Simulation summary

* ZnO, Co_Zn, defect conc. 1E20/cm3, q = +1, 4 unpaired e⁻, excl. free-carrier scattering: r²SCAN + T-matrix and Boltzmann transport (remark: this method missed its lab check on dopants that give free carriers; leaves out scattering by the defect's spin or reorientation; the change in the bonds probably reaches beyond the atoms calculated) mean phonon-defect scattering rate at 1.5 THz (mass perturbation only) 0.0095 ns⁻¹, mean phonon-defect scattering rate at 2 THz (mass perturbation only) 0.034 ns⁻¹, mean phonon-defect scattering rate at 3 THz (mass perturbation only) 0.48 ns⁻¹, mean phonon-defect scattering rate at 4 THz (mass perturbation only) 0.83 ns⁻¹
* GaAs, W_Ga, neutral charge state, 1 unpaired electron, defect concentration 1 × 10²⁰ cm⁻³: HSE06 (partly with r²SCAN force constants) + T-matrix and Boltzmann transport (remark: the same calculation in r2SCAN missed its lab check; leaves out scattering by the defect's spin or reorientation; from a small supercell, whose images affect the defect strongly; the force constants are rough) mean phonon-defect scattering rate at 0.5 THz (mass perturbation only) 0.030 ns⁻¹, mean phonon-defect scattering rate at 1 THz (mass perturbation only) 0.79 ns⁻¹, mean phonon-defect scattering rate at 1.5 THz (mass perturbation only) 14 ns⁻¹, mean phonon-defect scattering rate at 2 THz (mass perturbation only) 66 ns⁻¹, mean phonon-defect scattering rate at 3 THz (mass perturbation only) 23 ns⁻¹, mean phonon-defect scattering rate at 4 THz (mass perturbation only) 6.9 ns⁻¹
* 3C-SiC [F-43m], Y on Si's site, charge +1, 2 unpaired electrons, no free-carrier scattering, 1e20 defects/cm³: r²SCAN + T-matrix and Boltzmann transport (remark: this method missed its lab check on dopants that give free carriers; leaves out scattering by the defect's spin or reorientation) mean phonon-defect scattering rate at 2 THz (mass perturbation only) 0.37 ns⁻¹, mean phonon-defect scattering rate at 3 THz (mass perturbation only) 2.5 ns⁻¹, mean phonon-defect scattering rate at 4 THz (mass perturbation only) 14 ns⁻¹, mean phonon-defect scattering rate at 6 THz (mass perturbation only) 270 ns⁻¹, mean phonon-defect scattering rate at 8 THz (mass perturbation only) 100 ns⁻¹, mean phonon-defect scattering rate at 12 THz (mass perturbation only) 54 ns⁻¹
* rhombohedral ZnInGaO4 [R3m], Pt_Zn, modeled as ordered, net defect charge +2 e, 2S = 2, defects at 1 × 10²⁶ m⁻³, scattering by free carriers omitted: PBEsol (partly with r²SCAN force constants) + T-matrix and Boltzmann transport (remark: the same calculation in r2SCAN missed its lab check on dopants that give free carriers; leaves out scattering by the defect's spin or reorientation; the real, disordered material conducts heat much less well) mean phonon-defect scattering rate at 1.5 THz (mass perturbation only) 5.7 ns⁻¹